[DFT (r2SCAN)] Ag₅Pt (P6̄2m, no. 189): resistivity from phonons at 300 K (in the basal plane) = 2.758 μΩ cm, resistivity from phonons at 300 K (along c) = 3.054 μΩ cm, electron-phonon coupling constant λ = 0.124, electrons' mean free path at 300 K = 40.06 nm